Computed values

PBEsol predicts that arsenic (As) (Im-3m) has a density of states within about 0.2 eV of the Fermi energy of 0.518 states/eV per atom and an average electron speed at the Fermi level of 14.98 10⁵ m/s.
PBEsol gives MoGeSi (I4mm) (+1% equibiaxial strain in (001)) (remark: doubtful) a density of states within about 0.2 eV of the Fermi energy of 0.124 states/eV per atom.
r2SCAN predicts that Sn3Si5 (P3m1) (on the lattice of Ge3Si5) has a density of states within about 0.2 eV of the Fermi energy of 0.096 states/eV per atom.
optB88-vdW gives InGa3P3Sb (Pmm2) (under uniaxial strain of +1.2% in the [100] direction) a density of states within about 0.2 eV of the Fermi energy of 0.013 states/eV per atom, an E_strain of 0.996 meV per atom and an applied uniaxial stress (σ > 0 for tension) of 1.090 GPa.
r2SCAN gives manganese metal (Mn) (Fm-3m) a density of states within about 0.2 eV of the Fermi energy of 1.321 states/eV per atom, an average electron speed at the Fermi level of 4.311 10⁵ m/s, a G_Hill of 138.3 GPa, a modulus of elasticity (Hill average) of 361.1 GPa, a c11 of 424.1 GPa and a c12 of 251.9 GPa. Experiment gives Mn (I-43m) a Young's modulus of 201.6 GPa (298 K). Experiment gives Mn (α, I-43m) a shear modulus of 79.5 GPa.
LDA predicts that ZrSnTe4 (P2/m) (remark: doubtful) has a density of states within about 0.2 eV of the Fermi energy of 0.491 states/eV per atom.
LDA gives Ti2VS2Se4 (P3m1) a density of states within about 0.2 eV of the Fermi energy of 0.455 states/eV per atom, a spin polarisation near the Fermi level of 5.44 % and a maximum atom-resolved spin moment of 0.714 Bohr magnetons.
rSCAN predicts that BiTiO3 (R3m) has a density of states within about 0.2 eV of the Fermi energy of 0.672 states/eV per atom.
r2SCAN predicts that Ni2GeSi (P2_1) has a density of states within about 0.2 eV of the Fermi energy of 0.334 states/eV per atom.
BLYP predicts that Al2Ru (Fm-3m) has a density of states within about 0.2 eV of the Fermi energy of 0.447 states/eV per atom and an average electron speed at the Fermi level of 7.191 10⁵ m/s.
LDA gives titanium (Ti) (Fm-3m) a density of states within about 0.2 eV of the Fermi energy of 1.586 states/eV per atom, an average electron speed at the Fermi level of 3.780 10⁵ m/s, a G_Hill of 28.65 GPa, a modulus of elasticity (Hill average) of 79.89 GPa, a c11 of 138.3 GPa and a c12 of 119.6 GPa. Experimentally, Ti (hcp) has a Young's modulus of 116 GPa (average). Experimentally, Ti (α (hcp), P63/mmc) has a shear modulus of 45.6 GPa (293 K).
r2SCAN gives Ti2CrSi6 (C222) a density of states within about 0.2 eV of the Fermi energy of 0.328 states/eV per atom.
rev-vdW-DF2 gives HgSnS2 (P-6m2) a density of states within about 0.2 eV of the Fermi energy of 0.172 states/eV per atom.
PBEsol gives InPd6Au (P4/mmm) a density of states within about 0.2 eV of the Fermi energy of 0.927 states/eV per atom.
PBE gives NiWMo2 (Cmm2) (uniaxially strained by +1.6% along [100], zero transverse strain) a density of states within about 0.2 eV of the Fermi energy of 0.800 states/eV per atom, an average electron speed at the Fermi level of 4.514 10⁵ m/s, an E_strain of 4.277 meV per atom and an applied uniaxial stress (σ > 0 for tension) of 5.575 GPa.
LDA (VWN) predicts that Ti3Co3PbSi2 (P-62m) has a density of states within about 0.2 eV of the Fermi energy of 0.763 states/eV per atom.
AM05 gives VMoN2 (P4/mmm) (using the HfMoN2 cell parameters) a density of states within about 0.2 eV of the Fermi energy of 0.997 states/eV per atom, an average electron speed at the Fermi level of 3.190 10⁵ m/s, a spin polarisation near the Fermi level of 25.33 % and a maximum atom-resolved spin moment of 1.048 Bohr magnetons.
r2SCAN gives MgGePBi (R3m) (at 8 GPa) (remark: doubtful) a density of states within about 0.2 eV of the Fermi energy of 0.291 states/eV per atom.
vdW-DF-cx gives ZrTi2PdSi4 (Pm) (under uniaxial strain of +3% in the [010] direction) (remark: doubtful: the average over energy may be far from the value at the Fermi level itself, and can even change the other way) a density of states within about 0.2 eV of the Fermi energy of 0.613 states/eV per atom.
LDA gives tantalum diselenide (TaSe2) (P6_3/mmc) (using the TaS2 cell parameters) a density of states within about 0.2 eV of the Fermi energy of 0.824 states/eV per atom.
LAK gives ZrSe2 (Fm-3m) a density of states within about 0.2 eV of the Fermi energy of 0.286 states/eV per atom and an average electron speed at the Fermi level of 2.515 10⁵ m/s.
PBEsol gives dicobalt silicide (Co2Si) (P6_3/mmc) (at a pressure of 6 GPa) a density of states within about 0.2 eV of the Fermi energy of 0.858 states/eV per atom.
r2SCAN predicts that TaNbCN (P4/mmm) (+1.5% uniaxial strain along [001]) has a density of states within about 0.2 eV of the Fermi energy of 0.386 states/eV per atom, an average electron speed at the Fermi level of 8.512 10⁵ m/s, an E_strain of 4.651 meV per atom and an applied uniaxial stress (σ > 0 for tension) of 8.753 GPa.
r2SCAN predicts that Ru7Co (Pmmm) (+2.4% equibiaxial strain in (001)) has a density of states within about 0.2 eV of the Fermi energy of 1.132 states/eV per atom, a spin polarisation near the Fermi level of -6.77 % and a maximum atom-resolved spin moment of 1.936 Bohr magnetons.